{"formula": "a-Ga-Zn-O (cation ratio Ga:Zn = 1:2)", "case": "Zn atom (bonded to 4 O at 1.91 to 2.08 Å), melt-quench model no. 6, without defects", "xc": "HSE06 on r2SCAN geometries", "remark": "such values missed their lab check; a learned potential made the glass", "nuclear quadrupole coupling constant C_Q of ⁶⁷Zn [MHz]": 22.8}
{"formula": "a-Ga-Zn-O (cation ratio Ga:Zn = 2:1)", "case": "Zn atom (bonded to 4 O; 3.31 Å from the defect) at interstitial H (charge -1; as a hydroxyl; nearest metals Ga at 2.4 Å, Zn at 2.5 Å, Ga at 2.7 Å, Zn at 2.8 Å and Ga at 2.9 Å)", "xc": "r2SCAN meta-GGA", "remark": "such values missed their lab check; a learned potential made the glass; metals trap two of the electrons; includes a lasting rearrangement of the glass", "nuclear quadrupole coupling constant C_Q of ⁶⁷Zn [MHz]": 13.6, "EFG asymmetry parameter η": 0.54}
{"formula": "amorphous In-Ga-Zn-O (In:Ga:Zn = 2:1:3)", "case": "Zn atom (bonded to 4 O; 2.78 Å from the defect) at an O vacancy holding one H (charge +1; as H on metal; the missing O was bonded to 3 In and 1 Zn; nearest metals In at 2.0 Å, Zn at 2.3 Å, In at 2.4 Å, In at 2.5 Å and Zn at 2.8 Å)", "xc": "LAK on r2SCAN geometries", "remark": "such values missed their lab check; a learned potential made the glass", "nuclear quadrupole coupling constant C_Q of ⁶⁷Zn [MHz]": 21.5}
{"formula": "a-In-Zn-O (cation ratio In:Zn = 1:3)", "case": "Zn atom (neighbours O at 1.88, 1.90 and 1.93 Å; nearest metal Zn at 2.95 Å; 2.45 Å from the defect) at an O vacancy (charge +2; the missing O was bonded to 4 Zn; nearest metals Zn at 1.9 Å, Zn at 2.1 Å, Zn at 2.4 Å, Zn at 2.9 Å and Zn at 2.9 Å)", "xc": "r2SCAN meta-GGA", "remark": "such values missed their lab check; a learned potential made the glass", "nuclear quadrupole coupling constant C_Q of ⁶⁷Zn [MHz]": 51.9, "EFG asymmetry parameter η": 0.33}